When Sn2GeSi5 [Amm2] is calculated with LDA (remark: doubtful: the gap is so narrow that the bands may be crossed or inverted), the calculated bandgap energy is 0.14 eV. We ran SG4 on Sn2Si5C6Ge [R3m] (at 7.5 GPa) and found that its electronic DOS in a window of about ±0.4 eV centered on the Fermi energy is 0.099 states/eV per atom. We ran PBEsol on tetragonal Hf4ZrMn5 [P4/mmm, #123] (spin-restricted) (remark: doubtful) and found that its electronic DOS in a window of about ±0.4 eV centered on the Fermi energy is 1.489 states/eV per atom. We ran MACE-MPA-0 (machine-learned potential) on rhombohedral Ta2Cr3Fe [R-3m, #166] and found that its average volume per atom is 13.7 Å³ per atom. We ran TPSS on orthorhombic Ga4BPAs4 [Imm2, #44] and found that its calculated minimum vertical band gap is 0.328 eV. When tetragonal SrAl2S4 [I422, #97] is calculated with vdW-DF2, the bulk elastic modulus is 36 GPa. We ran PBEsol on monoclinic BaLaFeSnO6 [Pc, #7] (antiferromagnetic order between adjacent (001) planes) and found that its average volume per atom is 13.1 Å³ per atom. When tetragonal Ba2MnZn2As2O2 [I4/mmm, #139] (ferromagnetic order) is calculated with N12, the net magnetization is 0.49 Bohr magnetons per atom. When RbAsH4 [C2] is calculated with PBEsol (remark: without LO-TO splitting), the highest phonon wavenumber at q = 0 (without LO–TO splitting) is 2061 cm⁻¹. When Ba2CuFeO3S [P4/nmm] is calculated with MACE-MPA-0 (machine-learned potential) (remark: without LO-TO splitting), the highest phonon wavenumber at q = 0 (without LO–TO splitting) is 570 cm⁻¹. We ran r²SCAN-L on tetragonal Ti2Co4AlIr [P4/mmm, #123] (remark: doubtful: it includes the strain energy of another functional's geometry) and found that its ΔEf is -0.46 eV/atom. We ran LDA on rhombohedral Al4C3 [R-3m] and found that its calculated minimum vertical band gap is 1.980 eV.